First-principles data

Task: estimate the optB86b-vdW on r2SCAN geometries result for V on Al's site in RuAl in Pm-3m (remark: not checked against measurements).
Answer: defect formation energy of dissolved V, chemical potentials fixed by bulk V and bulk Al 0.00 eV

Q: What does HSE06 ΔSCF on r2SCAN+rVV10 geometries give for a C atom (bonded to O and 2 C; one of 2 alike) of intact adsorbed acetylacetone (enol) on hydroxylated (0001) surface of α-Al2O3 with OH coverages of 5.1 nm⁻² (terminal) and 5.1 nm⁻² (bridging) (at a coverage of 0.73/nm²) (remark: not checked against measurements; a bond of the surface opens; less sure, as electrons probably drifted into a level that the hole pulls down)?
A: The ΔE_B C 1s vs. gas-phase Hacac C bonded to O and 2 C (C–O 1.25 Å, C–C 1.43–1.50 Å) is 0.90 eV.

Q: What does HSE06 give for an N vacancy near the interface of pseudomorphic Al0.5Ga0.5N on GaN(0001) (0.9 Å into the GaN from interface 2, the N face, (000-1), of GaN against Al0.5Ga0.5N, at a site bonded to 1 Al + 3 Ga) (remark: one site in one model; a metastable level; this method missed its lab check; includes rebonding)?
A: The optical (vertical) defect level for charge +3 → +2, referenced to the valence band edge of GaN is 1.63 eV, the E_relax after vertical transition (+3 → +2) is 0.99 eV, the optical (vertical) defect level for charge +2 → +3, referenced to the valence band edge of GaN is -0.33 eV, the E_relax after vertical transition (+2 → +3) is 0.97 eV and the total mass-weighted displacement, +3/+2 is 3.9 amu^½ Å.

Q: What does ωB97M-V//ωB97X-D3(BJ) give for the gas-phase addition pathway from WOF4 + H2S to W(OH)(SH)F4 (remark: not checked against measurements)?
A: The Δ‡H at 298 K (singlet PES, referenced to separated reactants) is 108.7 kJ/mol.

Task: estimate the HSE06 result for Cd_Ge in diamond-cubic Ge in Fd-3m (at the measured lattice, charge -1, spin 1/2, about Cs symmetry, nucleus: Ge with 4 Ge at 2.44 to 2.46 Å, 6.25 Å from the atom with the most spin, mean of 2 alike) (remark: probably depends on the cell's size; sensitive to the k-mesh; the isotropic part lacks core polarization).
Answer: a_iso(⁷³Ge) -3.21 MHz and anisotropic ⁷³Ge hyperfine coupling constant b (A∥ = a + 2b) -1.86 MHz

Q: What does r2SCAN give for a nearest-neighbor Zn_Ga–F_O pair in beta-Ga2O3 (lowest-energy configuration for each charge state) (remark: not checked against measurements)?
A: The relaxation volume in charge state 0 is 2.8 Å^3, the rate of change of formation energy with (001) in-plane biaxial tensile strain at charge 0 is -45 meV/% and the dE_f/dε (uniaxial stress ∥ [100], tensile ε > 0, q = 0) is -1 meV/%.

Q: What does r2SCAN+rVV10 give for (001) surface of hydroxylated monoclinic ZrO2, 7.5 bridging OH groups per nm², following adsorption of 5.6 HCl per nm² (periodic surface cell, 1.07 nm² in area) (remark: a rebuilt layer, which a real surface needn't reach)?
A: The average Bader charge, before surface modification, on surface Zr atoms that receive 1 added Cl is 2.68 e, the post-modification mean Bader charge of surface Zr bound to 1 added Cl is 2.68 e, the avg. Zr-O back bond length, surface before modification, intact bonds, surface Zr with 1 added Cl is 2.170 Å and the avg. Zr-O back bond length, modified surface, intact bonds, surface Zr with 1 added Cl is 2.135 Å.

Q: What does LAK on r2SCAN geometries give for an In atom (bonded to 6 O at 2.08 to 2.58 Å) in amorphous 10:1:1 indium-gallium-zinc oxide (pristine, quenched model 5) (remark: such values missed their lab check, which had only other elements; a learned potential made the glass)?
A: The C_Q (e²qQ/h) of ¹¹⁵In is -327 MHz.

Task: estimate the r2SCAN+rVV10 result for one adsorbed Ag atom on a (110)-oriented Mo substrate compressed by 1.5% along both in-plane directions.
Answer: minimum adatom–Mo distance in the ground-state adsorption geometry 2.74 Å, Δz from the clean surface's topmost atom, at the most stable binding site 2.21 Å, Bader partial charge at the energetically preferred site -0.23 e and abs(μ_spin) on the adatom (Hirshfeld, lowest site) 0.00 μ_B

Q: What does PBEsol ΔSCF on r2SCAN+rVV10 geometries give for a C atom (bonded to 3 H and N; one of 8 alike) of intact adsorbed Hf(NMe2)4 on bare NiSi(010), in the setting Pnma, whose b is the shortest axis (coverage 0.44 per nm²) (remark: its lab check passed, but had no case like this; the thin slab distorts; the surface is metastable, as it has a lower form; partly dissociated, with a bond stretched by over 18%; a charge-transfer final state, so the main line may lie higher)?
A: The C 1s BE (vs. E_F, one-point calibration to experiment) is 286.00 eV.

Task: estimate the PBEsol result for vacancy-compensated Er-doped HfO2 in the antipolar Pbca structure, 6.25% Er on cation sites, 1.56% V_O on O sites (polar-phase (001) in-plane lattice, ε_∥ = 0%, this phase in its lowest-energy epitaxial orientation, single quasirandom Hf30Er2O63 supercell) (remark: not checked against measurements).
Answer: ΔE relative to the polar Pca2_1 film -11.1 meV per formula unit

Task: estimate the HSE06 result for C on O's site with added F near the interface of amorphous HfO2 on amorphous InGaZnO4 (0.9 Å into the amorphous InGaZnO4 from interface 1) (remark: one site in one model; includes a wider rearrangement of the stack; its depth differs with its charge; an unsure charge correction; not checked against measurements).
Answer: fluorine binding energy (positive when bound, relative to the free atom) for E_F at the top of the valence band of amorphous InGaZnO4 3.34 eV and E_bind of F (isolated-atom reference, positive = stable against loss of the atom), E_F at mid-gap of amorphous InGaZnO4 4.66 eV

Q: What does r2SCAN give for an O atom (bonded to 4 Zn; 3.07 Å from the defect) at interstitial H (charge +1; as a hydroxyl; nearest metals Zn at 2.5 Å, Zn at 2.5 Å, Zn at 2.6 Å, In at 2.7 Å and In at 3.2 Å) in amorphous 2:1:3 indium-gallium-zinc oxide (remark: not checked against measurements; a learned potential made the glass; includes a lasting rearrangement of the glass; without the cell's charged background, about 0.2 eV higher per unit of positive charge; with the core hole its sign may differ)?
A: The initial-state oxygen 1s core-electron binding energy minus its mean value in the film without defects is 0.71 eV and the ΔE_B(O 1s, initial state) with respect to the same site in the defect-free cell is 0.25 eV.

Q: What does HSE06 on r2SCAN geometries give for an In atom (with a share of the trapped electrons; neighbours O at 2.14, 2.27, 2.28, 2.37 and 2.38 Å; nearest metal Zn at 2.76 Å; 1.83 Å from the defect) at an O vacancy (charge 0; the missing O was bonded to 2 In and 2 Zn; nearest metals Zn at 1.6 Å, Zn at 1.8 Å, In at 1.8 Å, In at 2.5 Å and Zn at 3.7 Å) in amorphous 3:1:1 indium-gallium-zinc oxide (remark: such values missed their lab check, which had only other elements; a learned potential made the glass)?
A: The C_Q (e²qQ/h) of ¹¹⁵In is 178 MHz and the asymmetry η_Q of the quadrupole coupling tensor is 0.30.

Q: What does PBEsol on HSE06 geometries give for a nearest-neighbor Y_Hf–La_Hf pair in polar orthorhombic HfO2 in Pca21 (charge -1, spin 1/2, about C1 symmetry, nucleus: Y with 7 O at 2.14 to 2.40 Å, part of the defect, 2.23 Å from the atom with the most spin) (remark: this charge is never the stable one; the electron may be partly the host's own; the isotropic part lacks core polarization)?
A: The isotropic HFCC of ⁸⁹Y is 4.93 MHz and the anisotropic ⁸⁹Y hyperfine parameter b (A∥ = a + 2b) is -0.63 MHz.

Q: What does HSE06 on r2SCAN+rVV10 geometries give for wurtzite AlN with 4.17% In and 4.17% Gd on the cation sublattice (unstressed, one Al44In2Gd2N48 SQS, +P to −P along the lowest unconstrained path located, 48 f.u. switched) (remark: not checked against measurements)?
A: The activation barrier for ferroelectric switching is 79.0 meV per formula unit.

Task: estimate the r2SCAN result for O_i near the SiO2/4H-SiC interface on the polar c-plane faces (0.3 Å inside 4H-SiC at interface 1 with SiO2 (Si face, (0001)), bonds to 1 C plus 1 Si in the 0 charge state and to 2 Si in the -2 charge state) (remark: one site in one model; a metastable level in HSE06; its rebonding leaves an atom further out short of a bond; the defect moves or rebonds away from this site; its depth differs with its charge; the same calculation in HSE06 missed its lab check).
Answer: ε(-1/-2) − E_VBM, 4H-SiC 1.07 eV

Q: What does rev-vdW-DF2 give for Rh(CH3C(O)CHC(CH2)O)(C2H4)2 adsorbed on Rh(100) (remark: this method missed its lab check; some starts fell apart, so it may be short-lived)?
A: The formation energy relative to Rh(s), CH4(g), H2O(g) and H2(g) is 7.07 eV.

Task: estimate the r2SCAN + Landauer transport result for substitutional P on the Co sublattice at the Σ9 (221)[1-10] symmetric tilt boundary in fluorite CoSi2 (solute concentration per unit boundary area: 0.79 nm⁻²) (remark: this method missed its lab check on pure metals' clean boundaries; the solute hardly binds there; the solute's site lies off the boundary plane; may not be converged).
Answer: solute-induced increase in specific grain boundary resistance 0.1 fΩ m², area-specific resistance 2.08 fΩ m², ⟨R⟩, average electron reflection probability 62.8 % and conductance per area from the Landauer formula 0.3021 ×10¹⁵ S/m²

Task: estimate the rev-vdW-DF2 result for the reaction Ru(cymene)(tmm)* → Ru(cyclo[C(C(CH3)2)CHCHC(CH3)CHCH])(tmm)* + H* on Ru(0001) precovered with 7.5 O per nm² (1.59 nm² cell, cymene: p-cymene, tmm: trimethylenemethane) (remark: this method missed its lab check on clean surfaces' barriers; the barrier may be too high, as the path starts above the reactants' lowest state).
Answer: activation barrier relative to the adsorbed reactant 1.25 eV and change in apparent activation energy relative to the clean surface, both measured from the gas phase 1.27 eV

Task: estimate the PBEsol result for a cluster of 2 Ag atoms on W(110) precovered with 0.5 ML of O at threefold sites in a (2×1) pattern (most favorable adsorption geometry found, cluster unreacted with the surface) (remark: the same calculation in r2SCAN+rVV10 missed its lab check).
Answer: binding energy per atom relative to isolated adatoms (positive = bound) 0.12 eV, E_detach (one atom to an isolated adatom) 0.24 eV, excess energy per atom relative to the bulk metal 0.51 eV and E_b/n relative to isolated gas-phase atoms (positive = bound) 2.58 eV

Q: What does r2SCAN on r2SCAN+rVV10 geometries give for the adsorbed product of the step O-SiMe3* + Ti(OiPr)4 → O-Ti(OiPr)3* + SiMe3(OiPr) (earlier: SiMe3(NMe2) binds at O-H and loses NMe2 as HNMe2) on (101) surface of α-cristobalite SiO2 with a single-silanol density of 4.9 nm⁻² (at a coverage of 0.61/nm²) (remark: the product may have lower forms)?
A: The vacuum-level shift upon adsorption (vs. the adsorbate-free surface) is -0.74 eV.

Q: What does r2SCAN on HSE06 geometries give for Rh_i in wurtzite GaN (spin-1/2 center with charge 0 and roughly C1 symmetry)?
A: The N↑ − N↓ summed over all Ga atoms is 0.03 electrons, the N↑ − N↓ summed over all N atoms is 0.41 electrons and the N↑ − N↓ summed over all Rh atoms is 0.56 electrons.

Task: estimate the rev-vdW-DF2 result for the reaction AlCl3* → AlCl2* + Cl* on Al-terminated Al3Ti(110) precovered with 3.6 N(CH3)2 per nm² (slab area 1.4 × 10⁻¹⁴ cm² per cell) (remark: the barrier may be too high, as the path starts above the reactants' lowest state).
Answer: stretched Al-Cl bond length in the TS geometry (bond breaking) 4.41 Å, ν‡ (magnitude of the imaginary frequency, fixed slab) 71 cm⁻¹ and ZPE correction to E_a,fwd -0.01 eV

Task: estimate the G0W0@ωB97X-D3(BJ)//ωB97X-D3(BJ) result for gaseous IrO2I (name: iododioxoiridium) (remark: not checked against measurements).
Answer: binding energy of occupied level 7, counted from the highest, with levels of like energy grouped 13.8 eV, binding energy of occupied level 8, counted from the highest, with levels of like energy grouped 14.3 eV, binding energy of occupied level 9, counted from the highest, with levels of like energy grouped 15.8 eV, binding energy of occupied level 10, counted from the highest, with levels of like energy grouped 16.4 eV, binding energy of occupied level 11, counted from the highest, with levels of like energy grouped 16.8 eV and binding energy of occupied level 12, counted from the highest, with levels of like energy grouped 21.9 eV

Task: estimate the r2SCAN result for an O atom (bonded to 2 In and 2 Zn; to 1 In and 2 Zn without the defect; 2.60 Å from the defect) at an O vacancy holding two H (charge 0; as two H on metals; the missing O was bonded to 2 In and 2 Zn; nearest metals In at 2.1 Å, Zn at 2.2 Å, Zn at 2.4 Å, In at 2.8 Å and Zn at 3.0 Å) in amorphous In-Zn oxide (In:Zn = 1:2) (remark: such values missed their lab check; a learned potential made the glass; includes a lasting rearrangement of the glass).
Answer: C_Q (e²qQ/h) of ¹⁷O 2.63 MHz and asymmetry η_Q of the quadrupole coupling tensor 0.84

Task: estimate the ωB97X-D3(BJ) result for the transition state of the gas-phase addition WO2Cl2 + SiH3N(CH3)2 → WO(N(CH3)2)(SiH3O)Cl2 (singlet PES).
Answer: breaking Si–N bond length 2.00 Å, Mayer bond order (MBO) of the Si–N bond being broken 0.61, forming W–N bond length 2.14 Å, Mayer bond order of the forming W-N bond 0.64, forming Si–O bond length 1.86 Å and Mayer bond order of the forming Si-O bond 0.64

Q: What does PBEsol give for antisite disorder in Ni3Al in Pm-3m (long-range order parameter 0.00, where 1 is ordered and 0 random, begun with parallel moments)?
A: The typical nearest-neighbour Al–Al separation is 2.59 Å, the typical nearest-neighbor distance from Al to Ni is 2.39 Å and the typical nearest-neighbour Ni–Ni separation is 2.44 Å.

Q: What does r2SCAN+rVV10 give for the band of the bend of OH bonded to Ga (the higher in wavenumber of 2 such; one mode per cell) at the reacting site before the step O-GaMe2* + H2O → O-GaMe(OH)* + CH4 (earlier: GaMe3 binds at O-H and loses Me as CH4) on amorphous InGaZnO4 with a surface OH density of 6.9 nm⁻² (computational cell 1.2 nm² in area) (remark: such values missed their lab check in r2SCAN+rVV10; one small patch, and a learned potential made the glass)?
A: The harmonic vibrational frequency is 971 cm⁻¹ and the harmonic frequency ω of the deuterated analog (D for H) is 725 cm⁻¹.

Q: What does LAK on r2SCAN+rVV10 geometries give for 2H-phase MoS2 (P63/mmc) with 1.56% N-for-S substitution (dopant concentration 5.8×10²⁰ cm⁻³) (periodically doped bulk layered solid, neutral dopants, cell held at the pristine r2SCAN+rVV10 size and shape, no spin-orbit interaction) (remark: the same calculation in HSE06 missed its lab check)?
A: The calculated doping-induced band gap change between the host-like band edges is -0.090 eV.

Q: What does r2SCAN + a Boltzmann size-effect model give for orthorhombic Pd2In in Pnma (single-crystalline, (010) top surface, in-plane current with I ⟂ [100], specularity parameter p = 0 at all surfaces) (remark: not checked against measurements; its bulk resistivity comes from a calculation that missed its lab check)?
A: The 295 K resistivity of a 5 nm-thick film is 11.8 micro-ohm cm, the 295 K resistivity of a 10 nm-thick film is 9.71 micro-ohm cm and the 295 K resistivity of a 20 nm-thick film is 8.52 micro-ohm cm.

Task: estimate the LC-ωPBE-D3(BJ)/SMD//B3LYP-D4 result for hydrolytic cleavage of the tantalum–oxygen bond of the Ta2O5 model compound TaO(OH)2-OTaO(OH)2 by H2O in an aqueous medium (hydrolysis, 1 extra explicit water, pure water) (remark: this method missed its lab check; the change with temperature is unreliable; rough, as its top isn't a saddle; the metal has fewer neighbors than in many solids, so may react far more easily than its film; the metal may hold too few waters; ωB97M-V's barriers on metals are below measured ones; forms with a further bridge, which can be much lower, were left out).
Answer: log10 of the per-bond transition state theory rate in s⁻¹ at 80 °C in pure H2O 4.1 and log10 of the per-bond transition state theory rate in s⁻¹ at 160 °C in pure H2O 5.5